GGA-PBEsol predicts that the (11-20) facet of CoNi [P-6m2] (3.7 Å film) has a net magnetic moment μ of 1.33 μB/atom.

r2SCAN+rVV10 predicts that the (11-20) facet of AgAlCo2 [P3m1] (5.4 Å film) has a net magnetic moment μ of 0.92 μB/atom.

HISS gives TlCrVI6 [P312] a net magnetic moment μ of 0.67 μB/atom.

MS0 gives the (11-20) facet of CrCsTe2 [R-3m] (8.3 Å film) a net magnetic moment μ of 0.75 μB/atom.